Simulation summary

Q: What does LAK give for Nb2Mo2SeS5 [Pm] (remark: doubtful: it includes the strain energy of another functional's geometry)?
A: The mixing energy relative to NbMoSe3 and NbMoS3 in the P21/m structure is 7.058 meV atom⁻¹.